- ordered GaP0.5As0.5 (space group Pmn21), +1.6% uniaxial strain along [010]: DFT-PBEsol calculated VBM–CBM gap 0.9 eV; vs measured: unstrained GaP0.5As0.5 (alloy, F-43m): band gap = 2.05 eV
- RbYSn2O6 (space group I-42m): DFT (LDA) hole effective mass (harmonic mean over directions) 1.086 m_0
- Mo (space group Im-3m): DFT (LDA) ρ_calc 10.52 g/cm^3, average nearest-neighbor distance 2.699 Å, unit cell dimension a 3.117 Å, average distance from the Mo site to its 8 nearest neighbors 2.699 Å; vs measured: density = 10220 kg/m³ (>99% pure), a = 3.15 Å (bcc, 298 K)
- Pb2Si3CGe4 (space group R3m): PET-MAD-S 1.6 (machine-learned potential) (remark: without LO-TO splitting) top zone-centre optical mode 748 cm⁻¹